According to LDA, Zn3Ta2O8 (C2/c) (remark: doubtful: it includes the strain energy of another functional's geometry) has a formation energy per atom of -2.52 eV/atom.
At the r²SCAN+SOC level, Ti3Pd4 (I4/mmm) (remark: doubtful: it includes the strain energy of another functional's geometry) shows a formation energy per atom of -0.59 eV/atom.
According to HSE06, HfZr2TiO8 (C222) has a formation energy per atom of -3.55 eV/atom.
According to PBEsol, orthorhombic Ca2Pt2Cd (Immm) has a formation energy per atom of -0.79 eV/atom.
At the SOGGA level, Cu4Al2InGaO8 (C2/m) (remark: doubtful: it includes the strain energy of another functional's geometry) shows a formation energy per atom of -1.62 eV/atom.
At the LDA level, SrIrGaO6 (P312) (remark: doubtful: it includes the strain energy of another functional's geometry) shows a formation energy per atom of -1.82 eV/atom.
At the r²SCAN level, orthorhombic Cs2Se3 (Cmc21) shows a formation energy per atom of -1.00 eV/atom.
At the HSE06 level, Cs2MoO2S2 (C2/c) shows a formation energy per atom of -1.61 eV/atom.
According to SCAN+rVV10, tetragonal Ag12In2Sn (I4/m) (remark: doubtful: it includes the strain energy of another functional's geometry) has a formation energy per atom of -0.02 eV/atom.
At the r²SCAN+D3(BJ) level, triclinic Lu6In2S7O5 (P1) (remark: doubtful: it includes the strain energy of another functional's geometry) shows a formation energy per atom of -2.44 eV/atom.
According to r²SCAN+rVV10, rhombohedral Ba2La2CoTe2O12 (R-3) has a formation energy per atom of -2.50 eV/atom.
According to MS-B86bl, Pd6CuAl2 (Fmmm) (remark: doubtful: it includes the strain energy of another functional's geometry) has a formation energy per atom of -0.64 eV/atom.
According to r²SCAN+D3(BJ)-ATM, Ba2ZrTaO6 (Fm-3m) has a formation energy per atom of -3.42 eV/atom.
At the MACE-MPA-0 (machine-learned potential) level, tetragonal Cu2Al5 (I4/mmm) shows a formation energy per atom of -0.06 eV/atom.
At the PBEsol level, orthorhombic Ba4Zn3AgPb4 (Imm2) shows a formation energy per atom of -0.41 eV/atom.
At the PET-OMAD-S (machine-learned potential) level, orthorhombic ordered Ba1.5Sr1.5Mg (Immm) shows a formation energy per atom of -0.02 eV/atom.
According to LDA, a sheet of Ge6SnSe8 (R-3) (1 layer) (remark: doubtful: it includes the strain energy of another functional's geometry) has a formation energy per atom of -0.08 eV/atom.
According to r²SCAN, tetragonal ordered MgSn0.5Si0.5As2 (I-4) has a formation energy per atom of -0.42 eV/atom.
According to BEEF-vdW, orthorhombic Hf6MnVN2 (Amm2) (remark: doubtful: it includes the strain energy of another functional's geometry) has a formation energy per atom of -0.67 eV/atom.
According to SevenNet-0 (machine-learned potential), orthorhombic CaGe2O5 (Pbam) has a formation energy per atom of -2.12 eV/atom.
According to PET-OMat-S (machine-learned potential), monoclinic W6S8TeSe3 (Cm) (remark: doubtful: it includes the strain energy of another functional's geometry) has a formation energy per atom of -0.66 eV/atom.
At the LDA level, C49 TiSi2 (remark: doubtful: it includes the strain energy of another functional's geometry) shows a formation energy per atom of -0.68 eV/atom. Experiment gives TiSi2 (Fddd) a formation enthalpy of -42.9 kcal/mol (298 K).
According to HSE06, tetragonal BaPbCa2SbBiS (I4mm) has a formation energy per atom of -1.11 eV/atom.
At the PET-OMat-S (machine-learned potential) level, tetragonal Pt5Al (P4/mmm) shows a formation energy per atom of -0.41 eV/atom.